Simulation summary

cleavage of the SiH2Br–Cl bond in gas-phase SiH2ClBr by B2GP-PLYP-D3(BJ)//ωB97X-D3(BJ) (remark: not checked against measurements) => bond dissociation energy at 0 K 4.60 eV